First-principles data

In2Al5Sb7 in R3m
functional: GAM
m$_{h}$* (harmonic average over directions): 0.075 m_e

cubic Sr$_{2}$GaPO$_{6}$ in Fm$\bar{3}$m
functional: r2SCAN
remark: doubtful
m$_{h}$* (harmonic average over directions): 1.007 m_e